Simulation summary

- W3Ru3Cd (Pm): r²SCAN volume per atom 15.7 A^3/atom
- Sc2WTe5 (P1): r2SCAN+rVV10 volume per atom 28.4 A^3/atom